Calculated properties

r2SCAN ΔSCF on r2SCAN+rVV10 geometries run on hydroxylated m-ZrO2(-111) at a bridging OH coverage of 4.5 nm⁻², surface Zr atom (bonded to 6 O, and to O of the adsorbate; 1.7 Å below the adsorbate-free surface's top heavy atom) beside reacted acetic acid (split into C2H3O2 (on Zr) and H (on O)), surface concentration Γ = 0.75 nm⁻² (remark: its lab check passed, but had no case like this; other products may be lower; less sure for a transition metal in a compound) finished: core-level Zr 3d5/2 binding-energy shift (relative to the substrate's own line) = 0.14 eV, initial-state part of the Zr 3d5/2 shift (relative to the substrate's own line) = 0.07 eV, final-state (screening) part of the Zr 3d5/2 shift (relative to the substrate's own line) = 0.07 eV
HSE06 ΔSCF on r2SCAN+rVV10 geometries run on amorphous SiO2 with 4.1 OH per nm², Zr atom (in a molecule with no bond to the surface; bonded to 4 N) of intact adsorbed Zr(NEtMe)4, coverage 0.69 per nm² (remark: not checked against measurements; one small patch, and a learned potential made the glass; the surface is metastable, as it has a lower form; at best metastable, as a reacted form is lower; less sure for a transition metal in a compound) finished: core-level Zr 3d5/2 binding-energy shift (relative to Zr bonded to 4 N in gaseous Zr(NEtMe)4) = 0.87 eV